## reaction Ir(acac)3* + O* → Ir(acac)2* + CH3C(O)2CHC(CH3)O* on Ir(111) precovered with 5.0 O per nm², 1.61 nm² cell, acac: acetylacetonate
harmonic transition-state theory on rev-vdW-DF2 results
remark: this method missed its lab check on clean surfaces' barriers; the barrier may be too low, as DFT didn't follow the whole path; the path may rise further; only an estimate, as no saddle converged; may be too fast, as any rise to the separated fragments isn't counted
log₁₀(k_1/s⁻¹), forward step, per site with θ = 1 for each adsorbed reactant, T = 200 °C: -15.2
log₁₀(k_1/s⁻¹), forward step, per site with θ = 1 for each adsorbed reactant, T = 300 °C: -10.2
log₁₀(k_1/s⁻¹), forward step, per site with θ = 1 for each adsorbed reactant, T = 400 °C: -6.7

## H-transfer step from adsorbed CH3NCH2 to the Mo(111) surface, CH3NCH2* → CH3NCH* + H*
harmonic transition-state theory on optB88-vdW//rev-vdW-DF2 results
remark: the same calculation in rev-vdW-DF2 missed its lab check on barriers
base-10 logarithm of the forward reaction rate constant in s⁻¹ at 200 °C: 8.7
base-10 logarithm of the forward reaction rate constant in s⁻¹ at 300 °C: 9.5
base-10 logarithm of the forward reaction rate constant in s⁻¹ at 400 °C: 10.1
log10 of the site-normalized backward rate constant in s⁻¹ at unit coverages, 300 °C: 7.2
log10 of the reactive sticking probability at 300 °C: 0.0

## elementary step CH3C(C)C(C)CHCHCC* + O* → CH2C(C)C(C)CHCHCC* + OH* on Ru(0001)
harmonic transition-state theory on optB88-vdW//rev-vdW-DF2 results
remark: the same calculation in rev-vdW-DF2 missed its lab check on barriers
log₁₀(k_1/s⁻¹), forward step, per site with θ = 1 for each adsorbed reactant, T = 200 °C: -0.5
log₁₀(k_1/s⁻¹), forward step, per site with θ = 1 for each adsorbed reactant, T = 300 °C: 1.8
log₁₀(k_1/s⁻¹), forward step, per site with θ = 1 for each adsorbed reactant, T = 400 °C: 3.4
log10 of the site-normalized backward rate constant in s⁻¹ at unit coverages, 300 °C: 7.7

## the reaction CH2CCCHCHCHCO* → CH2CCCHCHCHC* + O* on Rh(211)
harmonic transition-state theory on rev-vdW-DF2 results
remark: this method missed its lab check on barriers
base-10 logarithm of the forward reaction rate constant in s⁻¹ at 200 °C: 3.7
base-10 logarithm of the forward reaction rate constant in s⁻¹ at 300 °C: 5.2
base-10 logarithm of the forward reaction rate constant in s⁻¹ at 400 °C: 6.3
log10 of the site-normalized backward rate constant in s⁻¹ at unit coverages, 300 °C: 1.2